Computed values

Compound  Space group  System  Functional  Remark  Result
sapphire (aluminum oxide)  -  W-for-Al substitution (WAl), charge +3, no free-carrier scattering, 1e20 defects/cm³, averaged over directions  PBEsol (partly with r2SCAN force constants) + T-matrix and Boltzmann transport  the same calculation in r2SCAN missed its lab check on dopants that give free carriers; the defect's scattering is probably a little low  suppression of the phonon thermal conductivity at 300 K 40 %; extra thermal resistivity at T = 300 K 18 m K/kW
molybdenite (molybdenum disulphide)  P6₃/mmc, no. 194  Pt-for-Mo substitution (PtMo)  r2SCAN+rVV10  -  minimum Pt–S interatomic distance in charge state +1 2.31 angstrom; platinum displacement from the lattice site in the +1 charge state 0.52 angstrom; minimum Pt–S interatomic distance in charge state -2 2.31 angstrom; platinum displacement from the lattice site in the -2 charge state 0.64 angstrom
atomic I adsorbed on Si-terminated PtSi(011) (axes b < a < c) precovered with 6.3 Cl per nm²  -  1.58 nm² cell  rev-vdW-DF2  the surface itself rearranges  nearest surface Si distance from adsorbate I 2.65 angstrom; nearest surface Pt distance from adsorbate I 2.84 angstrom
ruthenium monosilicide  Pm3̄m, no. 221  bound S–vacancy pair, with the vacancy on the Si site,, S next to 8 Ru and 5 Si  r²SCAN  -  QTAIM atomic charge q(S) -0.42 e; S Bader volume 12.5 Å³
bare TiN(100)  -  reaction MoCl5 → MoCl4* + Cl* at a full inhibitor layer of methanethiol (bound by MeSH → CH3S* + ½ H2; 6.2 per nm²), 1.78 nm² cell  rev-vdW-DF2//r2SCAN+rVV10  not checked against measurements; other bonds change too  reaction energy with the products still adsorbed, referenced to the separated reactants -1.98 eV
β-Si₃N₄(0001) with 6.0 OH/nm² and 6.0 NH/nm²  -  bis(ethylcyclopentadienyl)ruthenium adsorbed on a full inhibitor layer of bis(dimethylamino)dimethylsilane (bound by SiMe2(NMe2)2 + H* → SiC4H12N* + C2H7N; 2.0 per nm²), less one molecule per cell,, 1.50 nm² cell  HSE06-D3(BJ)//r2SCAN+rVV10  not checked against measurements; the slab has a lower form  non-dissociative adsorption energy (negative if bound) -1.22 eV
gas-phase reaction SiCl3(StBu) → SiCl3 + StBu  -  -  a collision-limit estimate on ωB97M(2)//PBE0-D3(BJ)  not checked against measurements  maximum possible log10 k∞ at 200 °C, k∞ in s⁻¹ -21.1; maximum possible log10 k∞ at 300 °C, k∞ in s⁻¹ -14.0; maximum possible log10 k∞ at 400 °C, k∞ in s⁻¹ -9.0
interstitial H atom in the vicinity of the a-HfO₂/a-SiO₂ interface  -  4.0 Å into the amorphous HfO2 from interface 2, bonded to 1 O at charge +1, bonded to 3 Hf at charge -1  HSE06  one site in one model; the H stays a proton, with its electrons on the stack's own atoms  net spin magnetic moment in charge state 0 1 μB; H–O bond length, the shortest bond of the H atom, in charge state 0 0.971 angstrom; net atomic charge on the H atom from IAO population analysis, charge state 0 0.39 e; maximum Hirshfeld spin moment on a single atom (Hf), charge state 0 0.49 μB
a free-standing (110) film of 8 cation layers cut from cubic (Fm-3m) ZrO2  -  with 2 H2O taken up on each face per 36 Å² cell  r2SCAN+rVV10  not checked against measurements; the film left that phase as it relaxed, and what it became depends on the search  avg. bond length of surface O (CN = 3) 2.10 angstrom; average net atomic charge (Bader) of surface oxygen with 3 cation neighbors -1.31 e; mean surface M–(μ_1-OH) distance 2.09 angstrom; average Bader charge per surface OH with 1 cation neighbor -0.71 e; ⟨M–OH⟩ bond length for surface OH shared by 2 metal centers 2.28 angstrom; average Bader charge on surface OH groups coordinated to 2 metal atoms -0.72 e
gas-phase DEA reaction HfH₂ + e⁻ → HfH + H⁻  -  -  B2GP-PLYP-D3(BJ)//ωB97X-D3(BJ)  not checked against measurements  thermochemical threshold at 0 K 2.31 eV
Gd-doped wurtzite GaN with Gd on 16.7% of cation sites  -  (0001) film at -2% biaxial strain, one quasi-random Ga40Gd8N48 cell, uniform polarization reversal through the layered hexagonal structure  r2SCAN+rVV10  -  spontaneous polarization Ps (half the switched charge along c) 130.0 μC/cm²; mean anion–cation relative displacement 1.343 angstrom; effective charge of an anion over its travel -2.91 e
SiGe (F-43m) with Bi on 6.25% of the Si sites (1.5×10²¹ cm⁻³)  -  ordered alloy, periodic array of neutral dopants, at the undoped r2SCAN lattice, no spin-orbit coupling  HSE06 on r2SCAN geometries  not checked against measurements; the sampled k-points may miss some valleys  Fermi energy EF above the conduction-band minimum (CBM) 0.356 eV
amorphous form of InGaZnO₄  -  O atom (bonded to 2 Ga and 1 Zn; 3.28 Å from the defect) at an O vacancy holding one H (charge +1; as H on metal; the missing O was bonded to 1 In, 1 Ga and 1 Zn; nearest metals Zn at 2.0 Å, Ga at 2.0 Å, In at 2.5 Å, Ga at 2.7 Å and Ga at 3.1 Å)  LAK on r2SCAN geometries  such values missed their lab check; a learned potential made the glass  ¹⁷O quadrupolar coupling constant C_Q 5.72 MHz
gaseous Ru(O2CH)  -  name: (formato)ruthenium  PBE0-D3(BJ)//ωB97X-D3(BJ)  the doublet is spin-contaminated, so the true gap may differ much  Eel(doublet) − Eel(quartet) 0.49 eV
amorphous HfO2 with 6.7 F per nm²  -  ligand transfer F* + HI → I* + HF, which hands I to a top Hf atom (originally bonded to 5 F and 1 O), 1.19 nm² cell  HSE06-D3(BJ)//r2SCAN+rVV10  not checked against measurements; one patch of a glass that a learned potential made; the surface is metastable, as it has a lower form  adsorption energy before reaction (negative if bound) -0.72 eV; overall reaction energy, separated reactants to separated products -0.02 eV
BH3 adsorbed on amorphous SiO2 with 4.1 OH per nm²  -  coverage 0.69 per nm², intact  HSE06-D3//r2SCAN+rVV10  the same calculation in r2SCAN+rVV10 missed its lab check; one small patch, and a learned potential made the glass; the surface is metastable, as it has a lower form; at best metastable, as a reacted form is lower in r2SCAN+rVV10  adsorption energy per half B₂H₆ molecule consumed, free B₂H₆ as reference 0.08 eV
decomposition of adsorbed CH₃NH to adsorbed CH₃ and adsorbed NH on Hf/N-terminated HfN(100)  -  -  rev-vdW-DF2  not checked against measurements; the program warned about an electronic state  reaction energy at infinite separation of the adsorbed species 0.01 eV
adsorbed Co(C₂H₅)Cl on Co(0001)  -  -  optB88-vdW//rev-vdW-DF2  the same calculation in rev-vdW-DF2 missed its lab check  formation energy ΔEf with respect to solid cobalt and gaseous CH₄, HCl and H₂ 0.39 eV
amorphous indium zinc oxide (In:Zn = 1:3 in atomic ratio) with interstitial fluorine  -  at a site where it rests at charge -1 as a fluoride ion, with F bonded to Zn at 2.04 Å, Zn at 2.09 Å, Zn at 2.26 Å, Fermi level at the conduction band minimum, against ½F2  HISS  a learned potential made the glass; not checked against measurements; one site in one model  E^f (q = -1) -3.58 eV
amorphous In-Zn oxide (In:Zn = 5:1)  -  In atom (bonded to 6 O; 3.72 Å from the defect) at interstitial H (charge -1; as H on metal; nearest metals In at 1.9 Å, In at 1.9 Å, Zn at 2.8 Å, Zn at 2.9 Å and In at 3.1 Å)  r²SCAN  not checked against measurements; a learned potential made the glass; usually not the lowest form at this charge; includes a lasting rearrangement of the glass; without the cell's charged background, about 0.2 eV higher per unit of positive charge; with the core hole its sign may differ  In 1s binding energy shift in the initial-state approximation, relative to the In mean in the pristine film 0.08 eV; change in the atom's initial-state In 1s binding energy on introducing the defect 0.18 eV
otherwise H-passivated (110) surface of Si  -  band of the bend of SiH bonded to three Si (4 modes per cell) at the reacting site before the step SiH3* → SiH* + H2(g) (at two bonded surface atoms (Si-SiH3 and Si-H)), 1.3 nm² cell  PBEsol  not checked against measurements; rough, from few k-points  infrared band strength per cell, summed over the two in-plane axes 1000 km/mol
amorphous In-Ga-Zn oxide (In:Ga:Zn = 5:1:6)  -  mean spectrum of 8 random O atoms, defect-free, quenched sample 1, 1 eV broadening, energy scale calibrated to ZnO's measured peak  r2SCAN with a full core hole  not checked against measurements; a learned potential made the glass  oxygen K-edge photoabsorption cross section at peak 1 of 2 0.98 Mb; σ_abs at O K-edge peak 2 of 2 0.84 Mb
adsorbed SiOH on W(110)  -  -  optB88-vdW//rev-vdW-DF2  the same calculation in rev-vdW-DF2 missed its lab check  formation energy referenced to gas-phase H₂O, SiH₄ and H₂ -2.35 eV
bare AlN (101̄0) substrate  -  C atom (bonded to 3 H and In) of intact adsorbed InMe3, coverage 1.08 per nm²  PBEsol ΔSCF on r2SCAN+rVV10 geometries  not checked against measurements; partly dissociated, with a bond stretched by over 18%; at best metastable, as a reacted form is lower  C 1s BE shift relative to C coordinated to 3 H and one In in trimethylindium (TMI) vapor -0.22 eV